Simulation summary

[r2SCAN meta-GGA] an extra Zr atom in amorphous WSi2, relaxed from the largest voids, mean over sites (remark: a learned potential made the glass): net Bader charge on Zr at the saddle point of the lowest-barrier jump = 1.46 e, VB(Zr) at the TS of the lowest-Ea hop = 14.3 Å³, atomic magnetic moment of Zr at the saddle of the minimum-barrier hop = 0 μ_B, nearest-neighbor distance of Zr at the saddle point of the lowest-barrier hop = 2.58 Å
[r2SCAN meta-GGA] monoclinic zirconium(IV) oxide, Ta(Zr)–Sc(Zr) center, net charge 0 e: q_Bader(Zr) for one atom 4.4 Å from the defect center = 2.66 e
[r2SCAN meta-GGA] PtAl2 (Fm-3m), Zr migration by the vacancy mechanism, on Al's site, paired with a vacancy of Al: Bader charge on Zr in the most stable configuration = 1.74 e, magnetic moment of the zirconium atom in the minimum-energy configuration = 0 μ_B, relaxation volume Ω_rel of the lowest-energy state = 3.5 Å³, shortest Zr-Pt distance in the lowest-energy state = 2.61 Å, shortest Zr-Al distance in the lowest-energy state = 3.05 Å
[r2SCAN meta-GGA] ordered Hf₀.₅Zr₀.₅O₂ (Pc), Y(Hf)–La(Hf) center, polar orthorhombic phase, Hf and Zr in alternate (001) planes, charge 0, atom: Zr with 7 O at 2.04 to 2.51 Å, 3.7 Å from the defect: ground-state q_Bader(Zr) = 2.65 e, Δq_Bader(Zr) relative to the pristine bulk = -0.02 e
[r2SCAN meta-GGA] W (Pm-3n), Zr migration by the vacancy mechanism, on W's site, paired with a vacancy of W: Bader charge on Zr in the most stable configuration = 1.48 e, magnetic moment of the zirconium atom in the minimum-energy configuration = 0 μ_B, relaxation volume Ω_rel of the lowest-energy state = -2.3 Å³, shortest Zr-W distance in the lowest-energy state = 2.76 Å
[r2SCAN meta-GGA] IrSi (Pnma), Zr migration by the vacancy mechanism, on Ir's site, paired with a vacancy of Ir, axes b < a < c: QTAIM (Bader) net atomic charge of Zr at the saddle point = 1.48 e, local magnetic moment on Zr in the transition state = 0 μ_B, V_rel (saddle point) = 11.8 Å³, d_min(Zr-Si) at the TS = 2.38 Å, d_min(Zr-Ir) at the TS = 3.00 Å
[r2SCAN meta-GGA] ZrSiO4 (I41/amd), vacancy of O next to a vacancy of Zr, charge 0: q_Bader(Zr) for one atom 3.6 Å from the defect center = 2.74 e, q_Bader(Zr) for one atom 3.7 Å from the defect center = 2.73 e, q_Bader(O) for one atom 5.2 Å from the defect center = -1.62 e
[r²SCAN+rVV10] one Zr atom on free-standing monolayer 1T-HfSe2 with two Se vacancies, one in each face and as close as they can be, where it lands: Bader charge of Zr = 0.65 e, shortest Zr–Se distance d_min = 2.60 Å, shortest Zr–Hf distance d_min = 2.95 Å
[r2SCAN meta-GGA] orthorhombic Hf₀.₅Zr₀.₅O₂ sandwiched between two TiN(111) electrodes, Zr atom (bonded to 1 H at 2.05 Å and 6 O at 2.13 to 2.40 Å; bonded to the added H; 2.5 Å into the orthorhombic Hf0.5Zr0.5O2 from the electrode's outer plane that the polarization points towards) at interstitial H (1.8 Å into the orthorhombic Hf0.5Zr0.5O2 from the electrode's outer plane that the polarization points towards) in a stack (remark: one small model of the interface; the stack's own moments are left out): Bader partial charge q of zirconium (ground state) = 2.08 e, number of electrons gained by the core-ionized atom in bands within ~1 eV of EF = 0.84
[r2SCAN meta-GGA] tantalum diboride (TaB₂) (P6/mmm), Zr(Ta) defect: Bader charge on Zr = 1.64 e, local magnetic moment on Zr = 0 μ_B, trace of the relaxation volume tensor = 2.9 Å³, closest Zr-B contact = 2.45 Å, closest Zr-Ta contact = 3.10 Å